## BaAlCuS3 (Cmcm)
DFT (r2SCAN) results
median energy of the optical transitions: 6.123 eV

## BaCaSnO4 (Cmc21), on the lattice of BaSrSnO4
G0W0+BSE results
refractive index at 589 nm with excitons: 1.970

## CoFe8Pd3 (P2/m)
DFT (PBEsol) results
formation energy: 0.09 eV per atom

## VW2S6 (Cm), on the lattice of TaW2S6
r²SCAN+D3(BJ) results
remark: doubtful: the average over energy may be far from the value at the Fermi level itself, and can even change the other way
density of states within about 0.2 eV of the Fermi level: 0.319 states/eV per atom

## Na3Ga (P4/mmm)
DFT (PBEsol) results
density of states within about 0.2 eV of the Fermi level: 0.526 states/eV per atom
mean Fermi velocity: 6.704 10⁵ m/s

## YZrNO2 (I212121), at 8 GPa
DFT (r2SCAN) results
volume: 12.8 Å³ per atom

## CoS (P63/mmc)
DFT (r2SCAN) results
reflectance at 589 nm: 55.93 %
refractive index at 589 nm: 3.004
extinction coefficient at 589 nm: 3.352
refractive index at 193 nm: 1.703
extinction coefficient at 193 nm: 1.248

## CaVI4 (P2/m)
PET-OMat-S+D3(BJ) (machine-learned potential) results
shear modulus (Hill average): 10.21 GPa
Young's modulus (Hill average): 25.62 GPa
Poisson's ratio (Hill average): 0.255

## InNF (C2/m)
AFQMC results
cohesive energy: 3.939 eV/atom

## K2HgCl4 (C2/m)
DFT (PBEsol) results
calculated smallest direct gap: 2.813 eV

## VCo3 (P63/mmc), -3% biaxial strain in the (10-10) plane, other dimensions held
DFT (PBEsol) results
density of states within about 0.4 eV of the Fermi level: 0.912 states/eV per atom
energy relative to the unstrained cell: 43.13 meV/atom
mean in-plane stress, positive in tension: -23.93 GPa

## MnPd4Pt (C2/m)
PBEsol+SOC results
density of states within about 0.4 eV of the Fermi level: 1.053 states/eV per atom
largest spin moment on one atom: 3.804 μB
largest orbital moment on one atom, in size: 0.031 μB

## Cu3Nb2S8 (P-3m1)
r²SCAN+rVV10 results
volume: 21.5 Å³ per atom

## Co4Ga3Al (R-3m), at 3 GPa
DFT (PBEsol) results
volume: 11.2 Å³ per atom

## Cs2CrClBr5 (I4mm), -1.2% biaxial strain in the (001) plane
DFT (PBEsol) results
net magnetic moment: 0.23 μB per atom

## V6MoMn (Cmmm)
PET-OMat-S (machine-learned potential) results
volume: 13.3 Å³ per atom

## Mg2Mn3S2Te3 (R3m)
MACE-MPA-0 (machine-learned potential) results
remark: without LO-TO splitting
highest zone-center phonon frequency: 299 cm⁻¹

## Y3Sc2AlN6 (Pmm2)
hybrid DFT (HSE06) results
formation energy: -1.72 eV per atom

## LaTlTe2 (R-3m)
DFT (PBEsol) results
calculated band gap: 0.79 eV

## ScPt2Ag (P4/mmm)
WC results
volume: 16.0 Å³ per atom

## Pd2AlPb (P21/c)
DFT (r2SCAN) results
formation energy: -0.52 eV per atom

## Ta3MoCo3Al (P-6m2)
DFT (PBEsol) results
volume: 14.3 Å³ per atom

## Mg5SSe4 (Immm)
HSE12 results
remark: doubtful
mean electron effective mass: 0.29 electron masses

## LaNiO3 (R-3c), +3% biaxial strain in the (0001) plane
DFT (r2SCAN) results
strain normal to the (0001) plane: -2.288 %